First-principles data

We ran r2SCAN on Mg6Ag5Ga in Cmmm and found that its bare intraband plasma frequency ħω_p is 6.87 eV, its lowest bare plasma energy over all polarisations is 6.48 eV, its energy of the lowest plasmon mode is 8.96 eV, its plasmonic quality factor −ε1/ε2 at 633 nm is 1.3, its opaque-surface solar absorptance α_sol is 18 % and its visible light transmittance of a 10 nm film is 21 %.
When Ba2SnGeN in P2_1/m is calculated with r²SCAN+rVV10, the bare intraband plasma frequency ħω_p is 2.28 eV, the lowest bare plasma energy over all polarisations is 0.91 eV, the energy of the lowest plasmon mode is 10.54 eV, the onset of interband transitions is 0.38 eV, the opaque-surface solar absorptance α_sol is 65 % and the visible light transmittance of a 10 nm film is 41 %.
We ran r2SCAN on LaZn2Al3 in P6/mmm and found that its bare intraband plasma frequency ħω_p is 6.00 eV, its energy of the lowest plasmon mode is 13.36 eV, its plasmonic quality factor −ε1/ε2 at 633 nm is 0.29, its opaque-surface solar absorptance α_sol is 31 %, its visible light transmittance of a 10 nm film is 16 % and its hyperbolic spectral bandwidth Δ(ħω) is 0.00 eV.
When Mn9Co7 in Pm-3m is calculated with r2SCAN, the bare intraband plasma frequency ħω_p is 3.46 eV, the energy of the lowest plasmon mode is 9.14 eV, the opaque-surface solar absorptance α_sol is 44 %, the visible light transmittance of a 10 nm film is 21 % and the ⟨ε2^inter⟩ (800–2500 nm) is 33.
When Sc2CoZnC in P4/mmm is calculated with r2SCAN, the bare intraband plasma frequency ħω_p is 3.26 eV, the lowest bare plasma energy over all polarisations is 3.10 eV, the energy of the lowest plasmon mode is 14.72 eV, the opaque-surface solar absorptance α_sol is 49 %, the visible light transmittance of a 10 nm film is 29 % and the hyperbolic spectral bandwidth Δ(ħω) is 0.00 eV.
When Mg3RhIr2Ga3 in P-62m is calculated with r2SCAN, the bare intraband plasma frequency ħω_p is 5.57 eV, the lowest bare plasma energy over all polarisations is 3.76 eV, the energy of the lowest plasmon mode is 17.18 eV, the plasmonic quality factor −ε1/ε2 at 633 nm is 0.38, the opaque-surface solar absorptance α_sol is 38 % and the visible light transmittance of a 10 nm film is 31 %.
When Sc4RhAg in F-43m is calculated with r2SCAN, the bare intraband plasma frequency ħω_p is 1.13 eV, the energy of the lowest plasmon mode is 11.48 eV, the opaque-surface solar absorptance α_sol is 43 %, the visible light transmittance of a 10 nm film is 21 % and the ⟨ε2^inter⟩ (800–2500 nm) is 34.
When Mg6IrZn5 in P2/m is calculated with r2SCAN, the bare intraband plasma frequency ħω_p is 5.44 eV, the lowest bare plasma energy over all polarisations is 4.21 eV, the energy of the lowest plasmon mode is 12.55 eV, the plasmonic quality factor −ε1/ε2 at 633 nm is 1.0, the opaque-surface solar absorptance α_sol is 22 % and the visible light transmittance of a 10 nm film is 18 %.